r²SCAN+rVV10 predicts that the removal of one surface atom as MoCl(g) on Cl-covered Mo(110) at a coverage of 10.7 Cl atoms/nm², starting from the clean surface (0.84 nm^2 surface supercell) (remark: not checked against measurements; an upper bound) has a removal energy (at the easiest site found, with any ligands taken from the surface) of 6.05 eV.
rev-vdW-DF2 predicts that the reaction SiHOCH(CH3)2* → SiOCH(CH3)2* + H* on Si-terminated C54-TiSi2(111) has a Si-H distance in the transition state (breaking bond) of 2.35 Å, a magnitude of the transition state's imaginary frequency (rigid slab) of 453 cm-1, a net Bader charge on the adsorbate in the transition state of -0.47 e and a zero-point correction to the forward barrier of -0.09 eV.
DFT (r2SCAN) predicts that an In atom (with a share of the trapped electrons; neighbours O at 2.07, 2.18 and 2.38 Å; nearest metal Ga at 2.81 Å; 4.03 Å from the defect) at an O vacancy holding one H (charge -1; as H on metal; the missing O was bonded to 3 In and 1 Zn; nearest metals In at 2.1 Å, Zn at 2.3 Å, In at 2.5 Å, In at 2.8 Å and Ga at 3.0 Å) in amorphous InGaZnO4 (remark: such values missed their lab check, which had only other elements; a learned potential made the glass; it may ionize in a larger cell; metals trap two of the electrons, and in HSE06 such forms are almost never as stable as charge +1; includes a lasting rearrangement of the glass) has a quadrupole coupling C_Q of ¹¹⁵In of -436 MHz and a field-gradient asymmetry η of 0.47.
rev-vdW-DF2//r²SCAN+rVV10 gives the reaction W(CO)6 → W(CO)5* + CO (neutral ligand's displacement) on alpha-cristobalite SiO2 (101) surface, single silanol coverage 4.9 /nm² (periodic surface cell, 1.63 nm²) (remark: not checked against measurements) an activation barrier (from the adsorbed state) of 1.49 eV, a transition-state energy (relative to the separated reactants) of 1.06 eV, a reverse barrier (from the adsorbed products) of 0.65 eV and an overall barrier (largest rise from any state to a later one, desorption included) of 1.49 eV.
DFT (r2SCAN) predicts that the In-Pt pair (In on Ag's site and Pt on Ag's site) in Ag (Fm-3m) (108-site supercell, 5.03 Å apart, on lattice sites 5.03 Å apart, sharing 2 host neighbours) (remark: this method missed its lab check on indium's pairs in Cu and Ag; may not be converged with the k-mesh) has a binding energy (positive if they attract) of -0.010 eV.
DD-PBE0 on HSE06 geometries gives Al on Si's site next to interstitial Fe in diamond cubic Si (Fd-3m) (charge +1, spin 2, about Cs symmetry, nucleus: Si with 3 Si at 2.35 to 2.40 Å, 1 Al at 2.51 Å and 1 Fe at 2.61 Å, 2.61 Å from the atom with the most spin, mean of 2 alike) a net spin on the atom (in its Voronoi cell) of 0.098 electrons.
DFT (r2SCAN) gives an O atom (bonded to 1 In and 3 Zn at 1.95 to 2.10 Å) in a-In–Ga–Zn–O with cation ratio In:Ga:Zn = 1:3:2 (melt-quench model no. 1, without defects) (remark: such values missed their lab check; a learned potential made the glass) a quadrupole coupling C_Q of ¹⁷O of 3.15 MHz and a field-gradient asymmetry η of 0.52.
r²SCAN on r²SCAN+rVV10 geometries predicts that 2H-MoSe2 (P63/mmc) with Re on 3.12% of the Mo sites (5.0×10²⁰ cm⁻³) (bulk layered crystal, periodic array of neutral dopants, at the undoped r2SCAN+rVV10 lattice, no spin-orbit coupling) (remark: not checked against measurements) has a shift on doping of the lowest level into which the conduction band edge splits (majority spin) of -0.050 eV, a spectral weight of the lowest level into which the conduction band edge splits (majority spin) of 89 %, a shift on doping of the second-lowest level into which the conduction band edge splits (majority spin) of 0.032 eV and a spectral weight of the second-lowest level into which the conduction band edge splits (majority spin) of 9 %.